Calculated properties

monoclinic ZrO2 (P21/c), Si on Zr's site next to a vacancy of O, charge -1, at a 3-fold site of O, C1 symmetry, atom: the defect's Si, with 2 O and 1 Zr as neighbours; RPBE at r2SCAN's lattice; single-atom (Einstein) wavenumber (stiffest axis, with all other atoms held) 458 cm-1
N on O's site near the interface of amorphous Al2O3 on amorphous InGaZnO4, 1.4 Å into the amorphous Al2O3 from interface 2, at a site bonded to 3 Al; hybrid DFT (HSE06) (remark: one site in one model; not converged with the cell's size; this method missed its lab check); effective correlation energy U (charge +1) -0.39 eV
amorphous In-Ga-Zn oxide (In:Ga:Zn = 4:1:1), In atom (bonded to 6 O; 3.79 Å from the defect) at interstitial H (charge -1; as H on metal; nearest metals Zn at 1.6 Å, In at 1.9 Å, Ga at 2.8 Å, In at 2.9 Å and Ga at 3.0 Å); HSE06 on r2SCAN geometries (remark: such values missed their lab check, which had only other elements; a learned potential made the glass; usually not the lowest form at this charge; includes a lasting rearrangement of the glass); quadrupole coupling C_Q of ¹¹⁵In -234 MHz
WCl5(pyridine) → WCl5 + pyridine, isolated molecules, py: pyridine; r2SCAN-D4//ωB97X-D3(BJ) (remark: not checked against measurements); bond dissociation energy at 0 K 1.28 eV
dissociation of adsorbed SiClI3 into adsorbed SiI3 and Cl on Mo/Si-terminated tetragonal MoSi2(110); rev-vdW-DF2 (remark: not checked against measurements); reaction energy (each species adsorbed separately) -0.52 eV
bare α-Al2O3(0001), Cl atom (bonded to Al of the surface) of intact adsorbed SnCl4, coverage 0.73 per nm²; r2SCAN ΔSCF on r2SCAN+rVV10 geometries (remark: not checked against measurements; partly dissociated, with a bond stretched by over 18%; at best metastable, as a reacted form is lower); core-level Cl 2p3/2 binding-energy shift (relative to Cl bonded to Sn in gaseous SnCl4) -2.47 eV; initial-state part of the Cl 2p3/2 shift (relative to Cl bonded to Sn in gaseous SnCl4) -1.53 eV; final-state (screening) part of the Cl 2p3/2 shift (relative to Cl bonded to Sn in gaseous SnCl4) -0.94 eV
gaseous Zr(NH2)2, name: diamidozirconium; binary-encounter-Bethe (BEB) theory on G0W0 levels//ωB97X-D3(BJ) (remark: not checked against measurements; a ground state's spin is unsure; spin-contaminated); electron-impact ionization rate coefficient (Maxwellian electrons, kT = 2 eV) 2.7e-15 m³/s; electron-impact ionization rate coefficient (Maxwellian electrons, kT = 3 eV) 1.1e-14 m³/s; electron-impact ionization rate coefficient (Maxwellian electrons, kT = 5 eV) 3.8e-14 m³/s; electron-impact ionization rate coefficient (Maxwellian electrons, kT = 10 eV) 1.3e-13 m³/s
MgO, Mn at the Mg position, charge +2, spin 3/2, about Oh symmetry, nucleus: O with 1 Mn at 1.93 Å and 5 Mg at 2.13 to 2.34 Å, 1.93 Å from the atom with the most spin, mean of 6 alike; hybrid DFT (HSE06); isotropic ¹⁷O hyperfine coupling a -0.52 MHz; axial ¹⁷O hyperfine coupling b (A∥ = a + 2b) 3.59 MHz; quadrupole coupling eQVzz/h of ¹⁷O -4.53 MHz; field-gradient asymmetry η 0.00; net spin on the atom (in its Voronoi cell) -0.003 electrons; net p spin on the atom (in its PAW sphere) -0.011 electrons
α-quartz SiO2(10-10) with 7.6 vicinal silanols per nm², recoil ejection of O from the surface, O atom 1.12 Å below the topmost atom, with 2 O-Si bonds to the surface, recoil along the outward surface normal, 1.31 nm² cell, 0 K; r2SCAN molecular dynamics (remark: not checked against measurements); threshold recoil energy 11.9 eV; ratio of the threshold recoil energy to the frozen-atom removal energy 1.25
TiSi (Pnma), Al migration by the interstitial mechanism, axes b < c < a; PBEsol on r2SCAN geometries (remark: not checked against measurements); migration barrier (along [100]) 2.21 eV; migration barrier (in all three dimensions) 2.23 eV; solution energy at the highest saddle (against bulk Al) 6.40 eV; energy of the true interstitial above the lowest form, where it takes a host atom's site 0.46 eV; migration barrier as a true interstitial, never resting on a host atom's site 1.77 eV
cubic BAs (F-43m, cubic), As-on-B antisite defect paired with an As-on-B antisite defect, ground-state structure at each charge state q; hybrid DFT (HSE06) (remark: not checked against measurements); lowest principal value of the elastic dipole (positive if it expands the crystal) (charge +1, Fermi level at the valence band top) 20.9 eV; middle principal value of the elastic dipole (positive if it expands the crystal) (charge +1, Fermi level at the valence band top) 32.3 eV; highest principal value of the elastic dipole (positive if it expands the crystal) (charge +1, Fermi level at the valence band top) 38.1 eV
adlayer of atomic Ni on Ni/Si-terminated NiSi(010) (axes b < a < c), 1.16 nm² of surface per periodic cell; optB88-vdW//rev-vdW-DF2 (remark: not checked against measurements; the surface itself rearranges; at best metastable in rev-vdW-DF2; may be far too high, as forms that rebuild the surface were set aside); mean formation energy per adsorbate (23.4 per nm², against Ni(s)) 0.05 eV
4H-SiC, Ti at the Si position paired with a C interstitial, 4H, Si(k) site, q = +1, S = 1/2, approx. Cs symmetry; PBEsol on HSE06 geometries (remark: this charge is never the stable one); net spin on all the C atoms 0.58 electrons; net spin on all the Si atoms 0.14 electrons; net spin on all the Ti atoms 0.28 electrons
NbF5 + HBr → NbBrF4 + HF (gas-phase protonolysis); transition-state theory with Eckart tunneling on ωB97M-V//ωB97X-D3(BJ) (remark: this method missed its lab check on rates); log10 of the rate constant in cm³ molecule⁻¹ s⁻¹ (100 °C, high-pressure limit) -17.7; log10 of the rate constant in cm³ molecule⁻¹ s⁻¹ (200 °C, high-pressure limit) -16.7; log10 of the rate constant in cm³ molecule⁻¹ s⁻¹ (300 °C, high-pressure limit) -16.0; log10 of the rate constant in cm³ molecule⁻¹ s⁻¹ (400 °C, high-pressure limit) -15.5
cassiterite (SnO2), Al at the Sn position paired with Sb at the Sn position, ground-state structure at each charge state q; DD-r2SCAN (remark: not checked against measurements); lowest principal value of the elastic dipole (positive if it expands the crystal) (charge 0) -19.8 eV; middle principal value of the elastic dipole (positive if it expands the crystal) (charge 0) -15.5 eV; highest principal value of the elastic dipole (positive if it expands the crystal) (charge 0) -11.5 eV
association complex formed by NbBr5 and SiH(CH3)3 in the gas phase before they exchange ligands to yield NbHBr4 and SiBr(CH3)3, multiplicity = 1; ωB97X-D3(BJ); entropy at 298 K and 1 bar relative to the separated reactants -156.7 J/(mol K); Nb-Si distance (additional bond between the two reactants) 3.46 Å; Nb-Si Mayer bond order (additional bond between the two reactants) 0.14; total Hirshfeld charge on the first reactant's atoms -0.10 e
distorted cubic TaN(100) without adsorbates, surface Ta atom (bonded to H and 5 N; 0.6 Å below the adsorbate-free surface's top heavy atom; one of 3 alike) beside intact adsorbed SiH3(NiPr2), adsorbate coverage of 0.65 per nm²; r2SCAN ΔSCF on r2SCAN+rVV10 geometries (remark: its lab check passed, but had no case like this; the thin slab distorts; the surface is metastable, as it has a lower form; the slab is probably too thin, so it may be 0.4 eV off; its calibration, in a metal, may not carry over; at best metastable, as a reacted form is lower); core-level Ta 4f7/2 binding energy (from the Fermi level, calibrated to one measured line) 23.75 eV
indium zinc oxide (amorphous, 5 In per 1 Zn), O atom (bonded to 4 In; to 3 In and 1 Zn without the defect; 2.28 Å from the defect) at an O vacancy with one H 3.4 Å away (charge -1; as H on metal; the missing O was bonded to 3 In and 1 Zn; the metals nearest to the vacant site are In at 1.7 Å, In at 2.0 Å, In at 2.4 Å, In at 2.5 Å and Zn at 3.7 Å); HSE06 on r2SCAN geometries (remark: such values missed their lab check; a learned potential made the glass; the structure isn't a minimum in HSE06; it may ionize in a larger cell; metals trap two of the electrons, and in HSE06 such forms are almost never as stable as charge +1); quadrupole coupling C_Q of ¹⁷O -4.01 MHz
GaP, Ag at an interstitial site, in the lowest-lying minimum on its diffusion path; hybrid DFT (HSE06) (remark: a rival form or path lies close; not checked against measurements); isotropic principal value of the elastic dipole (positive if it expands the crystal) (charge +1, Fermi level at the valence band top) 9.8 eV
amorphous SiOCN containing 11 atomic percent hydrogen (modeled as Si40O40N18C10H14), reaction Si-C + H2S → Si-SH + H-C of one molecule with one Si-C bond, reacting bond Si–C, d = 2.03 Å, one site picked for a low TS, attacked Si: 1 O, 1 N, 2 C neighbours, leaving C: 4 Si neighbours at 99°, 115°, 116° to the bond; r2SCAN+rVV10 (remark: barely checked against measurements; the glass is a bond-switching model; probably about 0.2 eV too low, to judge by coupled cluster on molecules; the highest of 2 saddles); transition-state energy (relative to the free gas and the empty glass) 1.39 eV; activation barrier (from the molecule's lowest state beside the bond) 1.95 eV
bare Au(111), ordered monolayer of the sulfonic acid C8H18O3S (R-SO3H → RSO3* + ½ H2, R = octyl), 3.43 molecules per nm², 1 per cell; BEEF-vdW on rev-vdW-DF2 geometries (remark: this kind of calculation missed its lab check; such changes were mostly too negative; without the herringbone reconstruction); change in work function on coating 0.88 eV
Ge–Ge bond breaking in Ge(OGeH3)(GeH3)2–GeH3 by OH⁻ in aqueous medium, a molecular model of germanium covered by its native oxide, microsolvated by 3 additional H2O, c(etchant) = 1 mol/L, direct path without an adduct; PBE0-D3(BJ)/SMD//B3LYP-D4 (remark: this method missed its lab check); Gibbs energy of the reactant complex relative to the separated reactants (25 °C) 30.7 kJ/mol; Gibbs energy of the second transition state relative to the separated reactants (H transfer, 25 °C) 86.4 kJ/mol; Gibbs energy of the product complex relative to the separated reactants (25 °C) 30.3 kJ/mol
HCl* → Cl* + H* bond scission on Si-terminated NiSi2 (111) pre-covered with 5.2 Cl nm⁻², 1.15 nm² of surface per periodic cell; harmonic transition-state theory on RPBE//rev-vdW-DF2; log10 of the forward rate constant in s⁻¹ (200 °C) 8.2; log10 of the forward rate constant in s⁻¹ (300 °C) 8.9; log10 of the forward rate constant in s⁻¹ (400 °C) 9.4; log10 of the backward rate constant in s⁻¹ (300 °C, per site at unit coverages) 2.4
SiH2Cl2* → SiHCl2* + H* over Ni-terminated δ-phase Ni2Si(100) (setting b < a < c) carrying 22.9 Ni atoms nm⁻², 1.05 nm² of surface per periodic cell; rev-vdW-DF2 (remark: this method missed its lab check on clean surfaces' barriers; the saddle is mainly another motion than the bond's breaking; it binds differently on the clean surface); energy of the transition state less that on the clean surface, both relative to the gas 0.87 eV
ScAl2 (Fd-3m, cubic); DFT (r2SCAN) (remark: not checked against measurements); bulk ballistic conductance per area at 300 K (along [110]) 0.544 ×10¹⁵ S/m²
CF2 adsorbed on GaAs(100)-(2×2), ending in As dimers with one H each, coverage 0.78 per nm², reacted: its C on 2 As, inserted into a surface bond, and in the surface 1 As-As bond opened; rev-vdW-DF2//r2SCAN+rVV10 (remark: not checked against measurements; other products may be lower); reactive adsorption energy from the gas (negative if exothermic) -1.82 eV
MoO2Br2 adsorbed on a silicon-terminated Mo3Si(110) slab precovered with 7.4 bromine atoms per nm², 1.35 nm² of surface per periodic cell; rev-vdW-DF2; net Bader charge on the adsorbate -0.01 e; work function change on adsorption 0.14 eV; highest harmonic wavenumber of the adsorbate 990 cm-1
zinc-blende SiGe (F-43m), Fe on Si's site, an ordered alloy, charge -2, spin 2, about Td symmetry, nucleus: Ge with 4 Si at 2.40 Å, 9.09 Å from the atom with the most spin, mean of 12 alike; hybrid DFT (HSE06) (remark: the isotropic part lacks core polarization); isotropic ⁷³Ge hyperfine coupling a 1.21 MHz; axial ⁷³Ge hyperfine coupling b (A∥ = a + 2b) -0.01 MHz
a Mo vacancy near the interface of amorphous HfO2 on monolayer MoS2, 3.0 Å into the monolayer MoS2 from interface 1, at a site bonded to 6 S; HSE06+D3(BJ) (remark: one site in one model; one charge is only metastable; the carrier is trapped on other atoms nearby; not converged with the cell's size; this method missed its lab check); vertical level above valence band of monolayer MoS2 (charge -2 to -3) 2.41 eV; relaxation energy after the vertical transition (charge -2 to -3) 0.27 eV; vertical level above valence band of monolayer MoS2 (charge -3 to -2) 2.01 eV; relaxation energy after the vertical transition (charge -3 to -2) 0.14 eV; mass-weighted displacement ΔQ between the charge states (-2/-3) 1.7 amu^½ Å
MgZnO2 (Pmc21), Sc on Zn's site, an ordered alloy; HSE06 + a hydrogenic model with r2SCAN's band mass (remark: less sure for a partly filled d or f shell; the host's gap may be too narrow; this method missed its lab check); transition level above valence band (+1/0) 3.78 eV; transition level below conduction band (+1/0) 0.08 eV
β-Si3N4, Si-on-N antisite defect paired with Ti at the Si position, defect charge 0, S = 1/2, N position (3 × Si, d_avg = 1.73 Å), ~Cs point symmetry; hybrid DFT (HSE06); net spin on all the N atoms 0.08 electrons; net spin on all the Si atoms 0.05 electrons; net spin on all the Ti atoms 0.87 electrons
single-layer WS2 sheet, etch step O3(g) → O (on 1 S) + O2 (near the surface, with no covalent bond to it) (O3 breaking its O-O bond), simulation cell with a 1.39 nm² cross-section parallel to the surface; transition-state theory on RPBE//r2SCAN+rVV10 (remark: not checked against measurements; a spin crossing wasn't calculated); log10 of the rate of crossing the barrier in s⁻¹ (from the gas at 1 Torr, per free site, 25 °C) -12.4; log10 of the rate of crossing the barrier in s⁻¹ (from the gas at 1 Torr, per free site, 250 °C) -5.8; log10 of the rate of crossing the barrier in s⁻¹ (from the gas at 1 Torr, per free site, 600 °C) -2.1